DFT results

Task: estimate the ωB97X-D3(BJ) result for gaseous TaH2(CH3CH2O)Cp2.
Answer: electric dipole moment 2.60 D

Task: estimate the HSE06 on r²SCAN geometries result for an In atom (with a share of the trapped electrons; neighbours O at 2.13, 2.17, 2.19 and 2.33 Å; nearest metal In at 2.98 Å; 3.35 Å from the defect) at interstitial H (charge -1; as a hydroxyl; nearest metals In at 2.4 Å, In at 2.5 Å, Zn at 2.6 Å, In at 2.7 Å and In at 2.8 Å) in non-crystalline In-Zn oxide of metal composition In:Zn = 2:1 (remark: such values missed their lab check, which had only other elements; a learned potential made the glass; it may ionize in a larger cell; metals trap two of the electrons, and in HSE06 such forms are almost never as stable as charge +1; includes a lasting rearrangement of the glass).
Answer: ¹¹⁵In quadrupolar coupling constant C_Q -165 MHz and quadrupole asymmetry parameter η 0.74

Task: estimate the HISS result for interstitial lithium near the interface between amorphous Al$_{2}$O$_{3}$ and the underlying amorphous InGaZn$_{4}$O$_{7}$ (1.3 Å into the amorphous Al2O3 from interface 1, bonded to 4 O at charge +1) (remark: one site in one model; shallow levels aren't counted).
Answer: charge state stable throughout the band gap of amorphous InGaZn$_{4}$O$_{7}$ 1 e

Task: estimate the r²SCAN molecular dynamics result for the recoil ejection of HfS from the surface of rearranged form of bare monoclinic HfO2(001), then modified (O replaced by S: 0.9 per nm²) (kick along the outward normal to the group HfS as a whole with ligands that it shared with its neighbours, which has 5 Hf-O and 2 S-Hf bonds to the surface and whose Hf lies 0.88 Å below the highest atom, 1.06 nm² cell at 0 K, one trajectory after a recoil of 21.61 eV, the departing fragment being the kicked atoms with any ligands that hung on them, less any that have broken away).
Answer: elevation gain of the departing fragment at 118.75 fs 3.53 Å, elevation gain of the departing fragment at 155.43 fs 4.01 Å, elevation gain of the departing fragment at 198.06 fs 4.51 Å and elevation gain of the departing fragment at 242.65 fs 5.03 Å

Task: estimate the ωB97X-D3(BJ) result for the transition state of the gas-phase protolysis Ta(CH3O)2(OH)3 + H2O → Ta(CH3O)(OH)4 + CH3OH (singlet path).
Answer: forming H–O bond length 1.21 Å and forming-bond H-O Mayer BO 0.47

Task: estimate the LAK on r²SCAN geometries result for an In atom (bonded to 5 O at 2.06 to 2.20 Å) in amorphous In-Ga-Zn oxide (In:Ga:Zn = 4:1:1) (defect-free, quenched sample 7) (remark: such values missed their lab check, which had only other elements; a learned potential made the glass).
Answer: ¹¹⁵In quadrupolar coupling constant C_Q 356 MHz

Q: What does RPBE//rev-vdW-DF2 give for RhH(CO)$_{4}$ adsorbed on Rh(111) with an O precoverage of 7.9 nm⁻² (A = 1.01 nm²) (remark: the same calculation in rev-vdW-DF2 missed its lab check on clean surfaces; a ligand is bound by another atom than usual; the layer rearranges into a higher form than its reference, and a lower one may exist; an adsorbed state may be short-lived; it may split as it lands; a bond is so stretched that an adsorbate may be little more than its pieces; the search may have missed a lower arrangement of the layer; it binds differently on the clean surface)?
A: The change in E$_{ads}$ with respect to the pristine surface (positive = less strongly bound) is 2.39 eV.

Q: What does r2SCAN meta-GGA give for Ag interstitial in a-Zr$_{41}$Si$_{11}$N$_{48}$ (largest interstitial voids as initial sites, relaxed, arithmetic mean over sites) (remark: a learned potential made the glass)?
A: The electrons lost by Ag at the lowest-barrier hop's transition state (Bader analysis) is -0.28 e, the atoms-in-molecules (AIM) volume of Ag at the saddle of the easiest diffusion jump is 21.2 Å^3, the magnetic moment of Ag at the saddle point of the lowest-barrier hop is 0 μB and the shortest interatomic distance to Ag at the saddle point of the minimum-barrier jump is 2.31 Å.